PBEsol run on Ti₄GeC₂Bi (P6̄m2) finished: density of states within about 0.4 eV of the Fermi level = 0.597 states/eV per atom